First-principles data

Within PBEsol, neutral Va_{Si} in monoclinic Nb₅SiAs₂ in #15 (supercell of 32 atoms) (remark: doubtful: it relaxed to a cell whose proportions differ from the given one's by over 8%) is found to have an average DOS within approximately ±0.4 eV of the Fermi level of 0.561 states/eV per atom.

P_{C} (site 1 of 4) in trigonal Hf₅ZrC₄N₂ in #156 (1/16 substitution) was studied in r2SCAN+SOC, where its average DOS within approximately ±0.4 eV of the Fermi level equals 0.176 states/eV per atom.

orthorhombic Y-Ta-Ir-Au compound Y₇TaIr₆Au₂ in #44 (far configuration) was studied in LDA, where its average DOS within approximately ±0.4 eV of the Fermi level equals 0.621 states/eV per atom.

Within HSE06, Ge substituting for Ga in CaMg5Ga2 in Immm (1 in 6) is found to have an average DOS within approximately ±0.4 eV of the Fermi level of 0.309 states/eV per atom.

A neutral O interstitial in Ba2TiNbO6 in P4/mmm (30-atom cell) was studied in PBEsol, where its average DOS within approximately ±0.4 eV of the Fermi level equals 0.126 states/eV per atom.

triclinic Au-Cu-In compound AuCu₂In₄ in #2 was studied in PBEsol, where its average DOS within approximately ±0.4 eV of the Fermi level equals 0.354 states/eV per atom.

Within TASK, Heusler MnCo2Si in Fm-3m is found to have an average DOS within approximately ±0.4 eV of the Fermi level of 0.356 states/eV per atom, a spin polarization near the Fermi level of 32.85 % and a max. atomic spin moment ms of 3.383 Bohr magnetons. In the lab, it shows an ordered moment of 3.57 μB (Heusler, for Mn).

Neutral Va_{N} (next to 3 Nb and 3 Zr) in trigonal ZrTiNb₂N₄ (zirconium titanium niobium nitride) in #156 (supercell of 32 atoms) was studied in PBEsol, where its average DOS within approximately ±0.4 eV of the Fermi level equals 0.367 states/eV per atom.

O_{C} (site 3 of 3) in tetragonal Ti₃V₃C₅N in #123 (1/20 substitution) was studied in r2SCAN (remark: doubtful: the cells may be in different spin or electronic states, so their differences needn't come from the stated change), where its average DOS within approximately ±0.4 eV of the Fermi level equals 0.410 states/eV per atom, its spin polarization near the Fermi level equals 11.96 %, its total magnetization of the cell equals 2.919 Bohr magnetons and its max. atomic spin moment ms equals 1.244 Bohr magnetons.

Within HISS, a neutral Zr vacancy (4-fold site) in Zr6PtGe2 in P31m (27-atom cell) is found to have an average DOS within approximately ±0.4 eV of the Fermi level of 0.674 states/eV per atom.

Within vdW-DF2, orthorhombic Sc₄TaP₄N in #71 is found to have an average DOS within approximately ±0.4 eV of the Fermi level of 0.304 states/eV per atom.

Within HSE06, a neutral Au vacancy (site 4 of 4) in Mg2MnAu9 in P4/mmm (24-atom cell) is found to have an average DOS within approximately ±0.4 eV of the Fermi level of 0.240 states/eV per atom, a spin polarization near the Fermi level of -7.13 %, a total magnetization of the cell of 9.661 Bohr magnetons and a max. atomic spin moment ms of 4.611 Bohr magnetons.

In_{Ta} in C15 TaV₂ (1/8 substitution) was studied in HSE06, where its average DOS within approximately ±0.4 eV of the Fermi level equals 0.691 states/eV per atom.

Within BEEF-vdW, monoclinic La-Zn-In compound LaZnIn in #12 is found to have an average DOS within approximately ±0.4 eV of the Fermi level of 0.731 states/eV per atom.

Within PBEsol, tetragonal BaTa₄O₆ (barium tantalum oxide) in #123 is found to have an average DOS within approximately ±0.4 eV of the Fermi level of 0.207 states/eV per atom.

Within HSE06, Mn substituting for Rh in RhPd7 in Fm-3m (1 in 4) is found to have an average DOS within approximately ±0.4 eV of the Fermi level of 0.579 states/eV per atom, a spin polarization near the Fermi level of -72.90 %, a total magnetization of the cell of 12.14 Bohr magnetons and a max. atomic spin moment ms of 4.563 Bohr magnetons.

A neutral Au-on-Nb antisite in TiNbAu in P4/nmm (24-atom cell) was studied in BEEF-vdW, where its average DOS within approximately ±0.4 eV of the Fermi level equals 0.835 states/eV per atom.

Zr_{Hf} (site 1 of 3) in monoclinic Hf₅C₄N in #12 (1/15 substitution) was studied in r2SCAN, where its average DOS within approximately ±0.4 eV of the Fermi level equals 0.141 states/eV per atom.

A neutral Ta interstitial in TaNbC2 in P31m (36-atom cell) was studied in PBEsol, where its average DOS within approximately ±0.4 eV of the Fermi level equals 0.472 states/eV per atom.

Within HSE06, Ti_{W} (site 2 of 4) in triclinic W-Ni compound W₄Ni₃ in #1 (1/16 substitution) is found to have an average DOS within approximately ±0.4 eV of the Fermi level of 0.634 states/eV per atom.

Within BEEF-vdW, As substituting for Ge (next to 1 C) in Ge5Si9C2 in Pmm2 (1 in 20) is found to have an average DOS within approximately ±0.4 eV of the Fermi level of 0.095 states/eV per atom.

A neutral O interstitial in Ti2InGa in P4/mmm (32-atom cell) was studied in r2SCAN+D3(BJ)-ATM, where its average DOS within approximately ±0.4 eV of the Fermi level equals 0.648 states/eV per atom.

Within HSE12s, neutral Snᵢ in trigonal Ti-Ga-Sn compound Ti₆GaSn₂ in #157 (supercell of 27 atoms) is found to have an average DOS within approximately ±0.4 eV of the Fermi level of 0.619 states/eV per atom.

Neutral Nb_{Fe} in tetragonal Nb-Fe-Pd compound NbFe₂Pd in #123 (supercell of 32 atoms) was studied in BEEF-vdW, where its average DOS within approximately ±0.4 eV of the Fermi level equals 0.897 states/eV per atom, its spin polarization near the Fermi level equals -53.55 %, its total magnetization of the cell equals 22.03 Bohr magnetons and its max. atomic spin moment ms equals 2.076 Bohr magnetons.

tetragonal Ni-Pd-Fe compound NiPd₂Fe in #123 was studied in TM, where its average DOS within approximately ±0.4 eV of the Fermi level equals 0.843 states/eV per atom, its spin polarization near the Fermi level equals -61.56 % and its max. atomic spin moment ms equals 3.200 Bohr magnetons.

Neutral Va_{Se} (site 4 of 4) in monoclinic Hf₃TaS₄Se₄ in #8 (supercell of 24 atoms) was studied in HSE06+D3(BJ), where its average DOS within approximately ±0.4 eV of the Fermi level equals 0.295 states/eV per atom.

A neutral Al vacancy in SrMg6Al2 in P4/mmm (72-atom cell) was studied in r2SCAN, where its average DOS within approximately ±0.4 eV of the Fermi level equals 0.412 states/eV per atom.

Within r2SCAN, Mn4FeNi5 in C2/m is found to have an average DOS within approximately ±0.4 eV of the Fermi level of 0.689 states/eV per atom, a spin polarization near the Fermi level of -58.33 % and a max. atomic spin moment ms of 3.763 Bohr magnetons.

Within r2SCAN, Zr_{Sc} in rhombohedral Sc-Rh-Pt compound Sc₃RhPt₃ in #148 (doped with 3.33% zirconium) is found to have an average DOS within approximately ±0.4 eV of the Fermi level of 0.469 states/eV per atom.

Within r2SCAN, tetragonal Ta-Mo compound Ta₃Mo₂ in #139 is found to have an average DOS within approximately ±0.4 eV of the Fermi level of 0.853 states/eV per atom.

hexagonal Ba-In-Al compound Ba₅InAl₅ in #187 was studied in r2SCAN+SOC, where its average DOS within approximately ±0.4 eV of the Fermi level equals 0.615 states/eV per atom.

NbW2MoTe8 in P3m1 was studied in HSE06, where its average DOS within approximately ±0.4 eV of the Fermi level equals 0.238 states/eV per atom.